First-principles data

formula  system  theory  remark  highest zone-center phonon [cm-1]
L12 Rh3V  +2.4% [001] uniaxial strain, lateral dimensions fixed  r²SCAN  without LO-TO splitting  222